Computed values

When Cr substituting for Mn in MnIr2Co (P4/mmm) (1 in 8) is calculated with r2SCAN (remark: doubtful), the largest spin moment on one atom is 3.532 μB. We ran PBEsol on a tetragonal ThCuPO(100) slab (P4/nmm, No. 129) (7.7 Å film) and found that its surface energy is 1.54 J/m². We ran r2SCAN on a (100) film of platinum monoboride (PtB) (about 8 Å thick, with Pd for the outermost Pt) and found that its work function is 4.62 eV. We ran PBEsol on a monoclinic MgCdSSe(010) slab (Pm, No. 6) (18.7 Å film) and found that its ionization potential is 6.07 eV. When a double perovskite La₂NiTiO₆(010) slab (5.5 Å film) is calculated with WC, the largest spin moment on one atom is 1.522 μB. When a cubic HfNbMn₂(110) slab (Fm3̄m, No. 225) (8.7 Å film) is calculated with PBEsol+DMFT, the largest lasting moment of a d shell in the paramagnet is 1.428 μB, the largest instantaneous moment of a d shell is 2.414 μB and the mass enhancement of the quasiparticles is 2.014. When tetragonal Au₂AgZn (P4/mmm, No. 123) is calculated with r2SCAN+SOC, the density of states within about 0.2 eV of the Fermi level is 0.272 states/eV per atom and the mean Fermi velocity is 10.07 10⁵ m/s. When a cubic TiPdZnAl(110) slab (F4̄3m, No. 216) (8.7 Å film) is calculated with PBEsol (remark: doubtful), the work function is 4.61 eV. When tetragonal Y₅RhPd₄ (P4/mmm, No. 123) is calculated with PET-OMat-S (machine-learned potential), the bulk modulus is 91 GPa. We ran PBEsol on the (001) surface of KCuS (Pnma) (15.5 Å film) and found that its ionization potential is 3.69 eV. We ran MACE-MPA-0 (machine-learned potential) on rhodium-site gold in orthorhombic WMoIrRh (Pmmm, No. 47) (1 in 8) and found that its substitution energy is 1.43 eV. When the (010) surface of AgGaO2 (Pna21) (14.2 Å film) is calculated with HSE06, the electron affinity is 5.01 eV. When titanium-site selenium in half-Heusler TiPtGe (F4̄3m, No. 216) (1 in 8) is calculated with HSE06, the calculated widest gap near the Fermi level is 1.376 eV and the calculated gap between filled and empty levels is 1.376 eV. We ran LDA on a tetragonal CsAlTe₂(100) slab (I4/mcm, No. 140) (13.5 Å film) and found that its electron affinity is 3.29 eV. When hexagonal IrPd₅ (P6̄m2, No. 187) is calculated with PET-MAD-S 1.6 (machine-learned potential), the lowest optical phonon at the zone centre (negative if imaginary) is 36.30 cm⁻¹. When the (110) surface of Sc4Ni5Zn (P4/mmm) (4.4 Å film) is calculated with PET-OMat-S (machine-learned potential), the surface energy is 1.14 J/m². We ran BEEF-vdW on tantalum-site magnesium in beta-TaNO (1 in 8) and found that its net spin moment of the cell is 0.999 μB and its largest spin moment on one atom is 0.305 μB. We ran PBEsol on a tetragonal NpOS(100) slab (P4/nmm, No. 129) (9.4 Å film) and found that its net magnetic moment is 1.00 μB per atom. We ran r2SCAN+rVV10 on a neutral gallium vacancy (next to 2 Cu and 3 Ga) in tetragonal SrCuGa₆ (P4/mmm, No. 123) (32-atom cell, from the pure elements) and found that its formation energy is 1.20 eV. We ran MS1 on the (100) surface of GaAl2PSb2 (Imm2) (6.3 Å film) (remark: doubtful: it includes the strain energy of another functional's geometry) and found that its surface energy is 0.68 J/m². We ran PBEsol on an orthorhombic RuIr₅(100) slab (Cmmm, No. 65) (3.8 Å film) and found that its density of states within about 0.2 eV of the Fermi level is 1.863 states/eV per atom. When MoGaO3 (C2/c) is calculated with PBEsol (remark: not the ground state), the shear modulus (Hill average) is 38.94 GPa, the Young's modulus (Hill average) is 107.8 GPa, the largest spin moment on one atom is 1.861 μB, the Poisson's ratio (Hill average) is 0.384, the longitudinal speed of sound in a polycrystal is 6.120 km/s and the transverse speed of sound in a polycrystal is 2.652 km/s. When a neutral Cu vacancy in PdCu3 (P63/mmc) (24-atom cell) is calculated with r2SCAN, the mean outward shift of the defect site's first shell of neighbours is -0.015 Å and the largest shift of a host atom is 0.073 Å. We ran PET-OMAD-S (machine-learned potential) on tetragonal MoRu₃Al₂ (P4/mmm, No. 123) (remark: without LO-TO splitting) and found that its highest zone-center phonon frequency is 366 cm⁻¹.